First-principles data

Crystal & Symmetry & System & Theory & Remark & Result \\
\hline
pyrite-type platinum diphosphide & Pa-3, cubic & P vacancy & r2SCAN with HSE06 band edges & - & trap level E_t − E_v (+/0) 0.55 eV; trap depth E_c − E_t (+/0) 1.13 eV; trap level E_t − E_v (0/-) 0.89 eV; trap depth E_c − E_t (0/-) 0.79 eV; trap level E_t − E_v (-/2-) 1.19 eV; trap depth E_c − E_t (-/2-) 0.50 eV \\
Lu6Ge4O17 & P2/c, monoclinic & F dopant on an O site, at (x, y, z) = (0.49, 0.42, 0.61), Wyckoff 4g & HSE & - & trap level E_t − E_v (+/-) 4.46 eV; trap depth E_c − E_t (+/-) 0.91 eV \\
15R-ZnS & R3m & S on Zn's site, site 3a at 0 0 0 & HSE & further charges may be stable & trap level E_t − E_v (2+/+) 0.01 eV; trap depth E_c − E_t (2+/+) 3.41 eV; trap level E_t − E_v (+/0) 0.64 eV; trap depth E_c − E_t (+/0) 2.78 eV; trap level E_t − E_v (0/2-) 2.07 eV; trap depth E_c − E_t (0/2-) 1.35 eV \\
rhombohedral antimony tritelluride & R-3m, rhombohedral & N dopant on a Te site, Wyckoff position 6c at (0, 0, 0.21) & HSE & - & trap level E_t − E_v (0/-) 0.00 eV; trap depth E_c − E_t (0/-) 0.45 eV \\
hexagonal lanthanum(III) oxide & - & C dopant on an O site, Wyckoff position 1a (0, 0, 0) & HSE & further charges may be stable & trap level E_t − E_v (4+/2+) 2.62 eV; trap depth E_c − E_t (4+/2+) 2.66 eV; trap level E_t − E_v (2+/0) 3.00 eV; trap depth E_c − E_t (2+/0) 2.29 eV; trap level E_t − E_v (0/-) 3.03 eV; trap depth E_c − E_t (0/-) 2.25 eV \\
PdTa2S6 & C2/m, monoclinic & Pd vacancy & r2SCAN+rVV10 with HSE06 band edges & further charges may be stable & trap level E_t − E_v (2+/0) 0.10 eV; trap depth E_c − E_t (2+/0) 0.21 eV; trap level E_t − E_v (0/2-) 0.29 eV; trap depth E_c − E_t (0/2-) 0.01 eV \\
paralaurionite (lead chloride hydroxide) & - & O vacancy & DD-RSH-CAM & further charges may be stable & trap level E_t − E_v (2+/0) 2.32 eV; trap depth E_c − E_t (2+/0) 2.29 eV \\
Sr5P8 & C2/m, monoclinic & O dopant on a P site, 4i Wyckoff site with reduced coordinates (0.29, 0, 0.74) & HSE & - & trap level E_t − E_v (+/-) 1.35 eV; trap depth E_c − E_t (+/-) 0.52 eV \\
scheelite-type calcium selenate & - & N dopant on an O site & HSE & - & trap level E_t − E_v (3+/2+) 1.32 eV; trap depth E_c − E_t (3+/2+) 4.46 eV; trap level E_t − E_v (0/-) 2.88 eV; trap depth E_c − E_t (0/-) 2.90 eV \\
rutile titanium(IV) oxide & P42/mnm, tetragonal & Pt dopant on a Ti site & r2SCAN with HSE06 band edges & - & trap level E_t − E_v (-/2-) 2.87 eV; trap depth E_c − E_t (-/2-) 0.52 eV \\
alpha-zinc diphosphide & P43212, tetragonal & O dopant on a P site, Wyckoff 8b, (x, y, z) = (0.01, 0.02, 0.37) & HSE & - & trap level E_t − E_v (+/0) 1.22 eV; trap depth E_c − E_t (+/0) 0.92 eV; trap level E_t − E_v (0/-) 1.28 eV; trap depth E_c − E_t (0/-) 0.87 eV \\
CuBSe2 & Pna21 & Se vacancy, site 4a at 0.11 0.14 0.61 & DD-RSH-CAM & further charges may be stable & trap level E_t − E_v (2+/+) 0.81 eV; trap depth E_c − E_t (2+/+) 2.07 eV; trap level E_t − E_v (+/0) 0.83 eV; trap depth E_c − E_t (+/0) 2.05 eV; trap level E_t − E_v (0/-) 1.35 eV; trap depth E_c − E_t (0/-) 1.52 eV \\
dicalcium hexaborate & P21/c, monoclinic & B vacancy, 4e (0.2, 0.24, 0.31) & r2SCAN with HSE06 band edges & further charges may be stable & trap level E_t − E_v (0/-) 2.32 eV; trap depth E_c − E_t (0/-) 5.21 eV; trap level E_t − E_v (-/2-) 2.99 eV; trap depth E_c − E_t (-/2-) 4.53 eV; trap level E_t − E_v (2-/3-) 3.08 eV; trap depth E_c − E_t (2-/3-) 4.44 eV \\
LiGeSe2 & P-1 & P on Se's site, site 2i at 0.29 0.78 0.4 & HSE & - & trap level E_t − E_v (0/-) 0.70 eV; trap depth E_c − E_t (0/-) 1.36 eV \\
monoclinic ZrO2 & P21/c & F on O's site next to F on O's site & PBE0 & - & trap level E_t − E_v (2+/+) 5.22 eV; trap level E_t − E_v (+/0) 5.43 eV \\
AgInTeSe & Cc & F on Se's site & r2SCAN+rVV10 with HSE06 band edges & further charges may be stable & trap level E_t − E_v (+/-) 0.86 eV; trap depth E_c − E_t (+/-) 0.06 eV \\
hexagonal boron nitride & - & complex formed by a C dopant on a B site and a C dopant on a B site & r²SCAN & - & trap level E_t − E_v (2+/+) 1.51 eV; trap level E_t − E_v (+/0) 3.24 eV; trap level E_t − E_v (0/-) 4.66 eV \\
low quartz (silicon(IV) oxide) & - & complex formed by a C dopant on an O site and a Hf dopant on a Si site & HSE & C_O–Hf_Si(+2) may not be converged; C_O–Hf_Si(+1) may not be converged; the host may rearrange around C_O–Hf_Si(+1); the host may rearrange around C_O–Hf_Si(+2) & trap level E_t − E_v (2+/+) 2.45 eV; trap depth E_c − E_t (2+/+) 5.33 eV \\
α-beryllium dichloride & Ibam, orthorhombic & H in an interstitial position & HSE & - & trap level E_t − E_v (+/-) 3.74 eV; trap depth E_c − E_t (+/-) 4.11 eV \\
HfSiO4 & I41/amd & B on O's site & DD-RSH-CAM & further charges may be stable & trap level E_t − E_v (3+/+) 4.93 eV; trap depth E_c − E_t (3+/+) 3.99 eV; trap level E_t − E_v (+/0) 5.65 eV; trap depth E_c − E_t (+/0) 3.27 eV; trap level E_t − E_v (0/-) 5.68 eV; trap depth E_c − E_t (0/-) 3.24 eV \\
Cd2HgMgS4 & I-42m, tetragonal & La dopant on a Hg site & HSE & - & trap level E_t − E_v (+/0) 2.19 eV; trap depth E_c − E_t (+/0) 0.03 eV \\
BeCu2SiS4 & I-42m, tetragonal & Si vacancy & HSE & further charges may be stable & trap level E_t − E_v (3-/4-) 2.11 eV; trap depth E_c − E_t (3-/4-) 0.60 eV \\
LiBeP & P4/nmm & S on P's site & HSE & - & trap level E_t − E_v (+/0) 1.75 eV; trap depth E_c − E_t (+/0) 0.02 eV \\
AgSrP & P63/mmc, hexagonal & Ag self-interstitial & r2SCAN with HSE06 band edges & further charges may be stable & trap level E_t − E_v (+/-) 0.30 eV; trap depth E_c − E_t (+/-) 0.59 eV \\